First-principles data

At the DFT (PBE) level, LiNiO6Cl in P312 shows a hole conductivity effective mass (directional harmonic mean) of 4.253 m_0.

According to DFT (PBE), AgTe in Pnma (-1.2% biaxial strain in the (001) plane) has a d_max from Te to its first coordination shell of 3.383 Å and an ε⊥ (normal to the (001) plane) of 1.545 %.

At the DFT (PBEsol) level, tetragonal AuCl6Cs2Na in I4/mmm, #139 (remark: doubtful) shows a hole conductivity effective mass (directional harmonic mean) of 2.260 m_0.

At the DFT (PBEsol) level, tetragonal Fe2Mn2Ni5Pt in P4mm, #99 (-0.5% axial strain in the [001] direction) shows a net magnetic moment μ of 1.60 Bohr magnetons per atom.

At the DFT (PBEsol) level, Zn2STe in P-4m2 (-3% biaxial strain in the (001) plane) shows a calculated energy gap of 0.79 eV. Experiment gives unstrained ZnS0.5Te0.5 (alloy) a band gap of 2.36 eV.

At the HSEsol level, YGaAl2N4 in Pm shows a calculated direct band gap of 3.885 eV.

At the SevenNet-l3i5 (machine-learned potential) level, CdZnAl4O8 in F-43m shows a heat of formation of -2.52 eV atom⁻¹.

At the DFT (PBE) level, monoclinic Ir3Mn4RhSi4 in Pm, #6 (-1.6% axial strain in the [010] direction) shows a cell volume per atom of 13.9 Å^3/atom.

At the HSE06@PBE level, WMo3S7Te in P3m1 (+2% biaxial strain in the (0001) plane) shows a calculated direct band gap of 1.472 eV.

According to DFT (PBEsol), trigonal ordered Ge0.25Si0.75O2 in P3m1, #156 (remark: doubtful) has a hole conductivity effective mass (directional harmonic mean) of 1.742 m_0.

At the DFT (LDA) level, monoclinic ordered Mg0.5Zn0.5O in Cm, #8 (-1.5% biaxial strain parallel to (001)) shows a calculated energy gap of 2.09 eV. When Mg0.5Zn0.5O (alloy) is measured, the band gap is 4.5 eV (film, metastable solid solution).

According to DFT (PBEsol), Ca2ZrTiO6 in Fm-3m has a D_calc of 4.189 g/cm³, a ⟨dNN⟩ of 2.116 Å, a cell length a of 7.936 Å and a ⟨dNN⟩ (Ca site, 12-fold coordination) of 2.806 Å.